cubic NiGe3 (Im-3) was studied in DFT (PBEsol), where its atomic volume equals 17.6 Å3/atom.